Calculated properties

Sn substituting for one Si atom at a depth of 2.5 Å in Si-terminated tetragonal MoSi₂(112) | RPBE on rescaled rev-vdW-DF2 geometries (remark: the same calculation in rev-vdW-DF2 missed its lab check on pure metals) | substitution energy (Sn taken from solid α-Sn, Si returned to solid Si): 2.30 eV | segregation energy (from the like site 4.4 Å deep, negative if this site is favored): 0.33 eV
a-InGaZnO₄, O atom (bonded to 3 In and 1 Zn; 2.57 Å from the defect) at interstitial H (charge -1; as H on metal; nearest metals Ga at 1.6 Å, Zn at 1.8 Å, Ga at 2.9 Å, In at 3.0 Å and Ga at 3.2 Å) | LAK on r2SCAN geometries (remark: such values missed their lab check; a learned potential made the glass; usually not the lowest form at this charge) | quadrupole coupling C_Q of ¹⁷O: -1.98 MHz
cleavage of the Si–Si bond in the Si cluster model Si(SiH₃)₃-SiH₃ by aqueous OH⁻, adduct-free direct pathway, 1 M etchant, 3 added explicit waters | ωB97M-V/C-PCM//B3LYP-D4 (remark: this method missed its lab check; the change with temperature is unreliable) | log10 of the Eyring rate per bond in s⁻¹ (80 °C, 1 mol/L of etchant): 1.8
porous organosilicate glass (SiCOH) with two methyl groups to three Si (modelled as Si27C18O45H54), one Xe atom, at one cell's bottleneck, centred 2.98 Å from the nearest atom of the undisturbed glass, closest contact Xe to H 3.35 Å | transition-state theory on r2SCAN+rVV10 (remark: not checked against measurements; the glass is a bond-switching model; uncertain by an order of magnitude or more; a real film may be far more permeable) | log10 of the permeability in mol/(m s Pa) (that cell's, dilute gas, 25 °C): -10.9 | log10 of the permeability in mol/(m s Pa) (that cell's, dilute gas, 200 °C): -11.8 | log10 of the permeability in mol/(m s Pa) (that cell's, dilute gas, 400 °C): -12.2
beta-Si₃N₄, arsenic-on-silicon substitution (As_Si), charge state +1, free-carrier scattering neglected, directionally averaged | r2SCAN + T-matrix and Boltzmann transport (remark: this method missed its lab check on dopants that give free carriers; the defect's scattering is probably a little low; this method makes the pure crystal's conductivity far too high; a defect's relative effect may be much too large) | threshold defect concentration (lowering the lattice thermal conductivity at 300 K by 10%): 9.5e+18 cm⁻³ | threshold defect concentration (lowering the lattice thermal conductivity at 300 K by 50%): 1.4e+20 cm⁻³
InP (F-43m) with Cd on 6.25% of the In sites (1.2×10²¹ cm⁻³), periodic array of neutral dopants, at the undoped r2SCAN+rVV10 lattice, no spin-orbit coupling | r2SCAN (remark: not checked against measurements) | shift of the valence band edge on doping (aligned at the host's cores): 0.126 eV | spectral weight kept by the valence band edge: 97 % | share of the valence band edge on Cd: 3.5 % | shift of the conduction band edge on doping (aligned at the host's cores): 0.114 eV | spectral weight kept by the conduction band edge: 98 % | share of the conduction band edge on Cd: 1.7 %
diffusion of the Cu vacancy along the coincidence interface of Al-terminated θ-CuAl2(001) with O-terminated α-quartz SiO2(0001), matched at 3:5 surface cells, rotated by 15°, SiO2 strained by 3.5% and -0.4% | r2SCAN (remark: this method missed its lab check; an idealized interface) | segregation energy from the same defect in bulk CuAl2 (negative if bound): -0.99 eV
amorphous In-Ga-Zn oxide (In:Ga:Zn = 2:3:1), O atom (bonded to 2 In and 1 Ga; 2.24 Å from the defect) at an O vacancy holding one H (charge +1; as H on metal; the missing O was bonded to 2 In, 1 Ga and 1 Zn; nearest metals Ga at 1.8 Å, In at 2.1 Å, Zn at 2.5 Å, In at 2.5 Å and In at 3.6 Å) | HSE06 on r2SCAN geometries (remark: such values missed their lab check; a learned potential made the glass) | quadrupole coupling C_Q of ¹⁷O: 5.84 MHz
Mo2CoB2 in Immm, r2SCAN structure, axes a < b < c | HSE06 + Boltzmann transport with a constant mean free path (remark: the same calculation in r2SCAN missed its lab check) | apparent carrier density from the size of the mean Hall coefficient at 295 K: 4.19 ×10²² cm⁻³ | Hall mobility at 295 K per nm of mean free path: 1.44 cm²/(V s)
seventh transition state in the aqueous cleavage of the Si-N bond of Si(NH2)3-N(CH3)SiH3 (a cluster model of SiCN) by water (helped by H3PO4), 3 further explicit waters, etchant at 1 mol/L, associative path; at this point: H transfer | B3LYP-D4/C-PCM | Si-N distance (bond to the leaving group): 1.726 Å | magnitude of the imaginary frequency: 958 cm-1
zinc-blende Si₀.₅Ge₀.₅ in No. 216, phosphorus–vacancy complex (P_Ge–V_Si), chemically ordered alloy, most stable configuration at every charge state | DD-r2SCAN (remark: the spin is unsure; not checked against measurements) | relaxation volume (charge -1, Fermi level at the valence band top): -16.8 Å³ | relaxation volume (charge -1, Fermi level at the conduction band bottom): -14.1 Å³ | slope of the formation energy with tensile biaxial strain in the (001) plane (charge -1, Fermi level at the valence band top): 118 meV/% | slope of the formation energy with tensile strain under uniaxial stress along [110] (charge -1, Fermi level at the valence band top, minimum over orientations): 16 meV/% | slope of the formation energy with tensile strain under uniaxial stress along [110] (charge -1, Fermi level at the valence band top, maximum over orientations): 98 meV/%
the gas-phase dissociation HfCp(OMe)2 → HfCp(OMe) + OCH3 | r2SCAN-D4//ωB97X-D3(BJ) (remark: not checked against measurements) | bond dissociation energy at 0 K: 5.03 eV